Simulation summary

BaAg2CuF8 (I-4); r2SCAN (remark: doubtful: two programs disagree under PBEsol); minimum first-shell coordination distance d_min of F 1.911 angstrom; distance from fluorine to the furthest atom in its first coordination sphere 1.944 angstrom
C18H10F2N2O4 (P-1), at 2 GPa; r2SCAN+D3(BJ) (remark: doubtful: two programs disagree under rVV10); minimum first-shell coordination distance d_min of F 1.340 angstrom; distance from fluorine to the furthest atom in its first coordination sphere 1.340 angstrom
copper(III) fluoride (CuF3) (C2/m); r2SCAN+D3(BJ); minimum first-shell coordination distance d_min of F 1.900 angstrom; distance from fluorine to the furthest atom in its first coordination sphere 1.902 angstrom
CdHfF6 (P4/mmm), -2.25% biaxial strain in the (001) plane; r2SCAN (remark: doubtful: two programs disagree under PBEsol); minimum first-shell coordination distance d_min of F 1.909 angstrom; out-of-plane strain ε⊥ for the (001) orientation 0.557 %